{"compound": "CH2 adsorbed on bare Co(0001)", "system": "coverage 1.19 per nm², intact", "method": "r²SCAN+rVV10", "shortest C_ads–Co_surf bond distance [Å]": 1.95, "shortest H_ads–Co_surf bond distance [Å]": 1.76, "largest change in C-H bond length on adsorption [Å]": 0.077}